Calculated properties

| Formula | Space group | Functional | Result |
|---|---|---|---|
| CaLa2SbN | P4/mmm | r²SCAN+rVV10 | mean Bader basin volume V_Bader of Ca 14.6 Å³; mean Bader basin volume V_Bader of La 24.1 Å³; mean Bader basin volume V_Bader of Sb 45.7 Å³; mean Bader basin volume V_Bader of N 16.0 Å³ |
| C13H13N3O5 | P-1 | r²SCAN+rVV10 | mean Bader basin volume V_Bader of C 9.5 Å³; mean Bader basin volume V_Bader of H 5.0 Å³; mean Bader basin volume V_Bader of O 16.3 Å³; mean Bader basin volume V_Bader of N 11.1 Å³ |
| Y2NiPd3Ga4 | P-4m2 | r2SCAN meta-GGA | mean Bader basin volume V_Bader of Y 15.9 Å³; mean Bader basin volume V_Bader of Ni 15.8 Å³; mean Bader basin volume V_Bader of Pd 22.1 Å³; mean Bader basin volume V_Bader of Ga 16.1 Å³ |
| Ca2Rh2Ga3Sn | Cm | r2SCAN meta-GGA | mean Bader basin volume V_Bader of Ca 13.8 Å³; mean Bader basin volume V_Bader of Rh 23.0 Å³; mean Bader basin volume V_Bader of Ga 19.6 Å³; mean Bader basin volume V_Bader of Sn 25.7 Å³ |
| RbAuSe2 | P4/mbm | r²SCAN+rVV10 | mean Bader basin volume V_Bader of Rb 26.3 Å³; mean Bader basin volume V_Bader of Au 25.3 Å³; mean Bader basin volume V_Bader of Se 31.9 Å³ |
| Hf3Zn4Ga2 | C2/m | r2SCAN meta-GGA | mean Bader basin volume V_Bader of Hf 15.5 Å³; mean Bader basin volume V_Bader of Zn 16.2 Å³; mean Bader basin volume V_Bader of Ga 18.7 Å³ |
| KNpS3 | Pm-3m | r²SCAN+rVV10 | mean Bader basin volume V_Bader of K 22.8 Å³; mean Bader basin volume V_Bader of Np 17.9 Å³; mean Bader basin volume V_Bader of S 32.0 Å³ |
| Y2PtSi | Amm2 | r2SCAN meta-GGA | mean Bader basin volume V_Bader of Y 15.9 Å³; mean Bader basin volume V_Bader of Pt 30.9 Å³; mean Bader basin volume V_Bader of Si 26.6 Å³ |
| Ba2NbMoN5 | Cmc21 | r2SCAN meta-GGA | mean Bader basin volume V_Bader of Ba 23.3 Å³; mean Bader basin volume V_Bader of Nb 11.4 Å³; mean Bader basin volume V_Bader of Mo 11.6 Å³; mean Bader basin volume V_Bader of N 16.3 Å³ |
| RbSr2NbO5 | Immm | r2SCAN meta-GGA | mean Bader basin volume V_Bader of Rb 24.5 Å³; mean Bader basin volume V_Bader of Sr 17.2 Å³; mean Bader basin volume V_Bader of Nb 8.9 Å³; mean Bader basin volume V_Bader of O 15.4 Å³ |
| In4Bi5 | C2/m | r²SCAN+rVV10 | mean Bader basin volume V_Bader of In 26.9 Å³; mean Bader basin volume V_Bader of Bi 33.9 Å³ |
| GaVO4 | Pnc2 | r2SCAN meta-GGA | mean Bader basin volume V_Bader of Ga 7.0 Å³; mean Bader basin volume V_Bader of V 6.3 Å³; mean Bader basin volume V_Bader of O 11.3 Å³ |
| Sc5AuZn4 | P4/mmm | r2SCAN meta-GGA | mean Bader basin volume V_Bader of Sc 12.0 Å³; mean Bader basin volume V_Bader of Au 28.4 Å³; mean Bader basin volume V_Bader of Zn 24.5 Å³ |
| WPt6In | P4/mmm | r2SCAN meta-GGA | mean Bader basin volume V_Bader of W 12.5 Å³; mean Bader basin volume V_Bader of Pt 16.7 Å³; mean Bader basin volume V_Bader of In 13.3 Å³ |
| ordered Rb0.375K0.625H | R-3m | r2SCAN meta-GGA | mean Bader basin volume V_Bader of Rb 31.3 Å³; mean Bader basin volume V_Bader of K 24.6 Å³; mean Bader basin volume V_Bader of H 21.5 Å³ |
| Ba6RhAu | C2/m | r²SCAN+rVV10 | mean Bader basin volume V_Bader of Ba 50.7 Å³; mean Bader basin volume V_Bader of Rh 43.5 Å³; mean Bader basin volume V_Bader of Au 48.7 Å³ |